crystal	space group	case	method	remark	result
Ge$_{2}$HfO$_{8}$Zr	I-4, no. 82	under biaxial strain of +3% in the (001) plane, other dimensions fixed	SevenNet-l3i5+D3(BJ) (machine-learned potential)	-	E$_{strain}$ 31.29 meV per atom; mean in-plane stress σ$_{∥}$ (positive = tensile) 14.94 GPa
ScAlN2	P4/mmm	+1% biaxial strain in the (110) plane	PET-OMat-S (machine-learned potential)	-	E$_{strain}$ 2.557 meV per atom; mean in-plane stress σ$_{∥}$ (positive = tensile) 3.974 GPa
CaLiMg$_{2}$	P4/mmm, no. 123	+3.6% equibiaxial strain in (001)	DFT (PBEsol)	doubtful	E$_{strain}$ 8.356 meV per atom
Ga3AlN4	P3m1	-0.8% uniaxial strain along [0001]	GFN1-xTB (tight binding)	-	E$_{strain}$ 0.444 meV per atom; uniaxial stress (tension positive) -1.405 GPa
BaZrS2	R-3m	+1.5% uniaxial strain along [1-100]	SevenNet-l3i5 (machine-learned potential)	-	E$_{strain}$ 0.771 meV per atom; uniaxial stress (tension positive) 0.700 GPa
LiNaSe$_{4}$V$_{2}$	P2/m, no. 10	uniaxial ε_[001] = +1.5%, ε$_{⊥}$ = 0	MACE-MPA-0 (machine-learned potential)	-	E$_{strain}$ 1.068 meV per atom; uniaxial stress (tension positive) 1.138 GPa
BaCaTi2O6	P4/mmm	uniaxial strain ε = -1% along [001]	DFT (PBEsol)	-	E$_{strain}$ 1.095 meV per atom; uniaxial stress (tension positive) -2.878 GPa
HfO$_{8}$SrTa$_{2}$	Cm, no. 8	under biaxial strain of +1.5% in the (001) plane, other dimensions fixed	DFT (PBEsol)	-	E$_{strain}$ 4.122 meV per atom; mean in-plane stress σ$_{∥}$ (positive = tensile) 3.490 GPa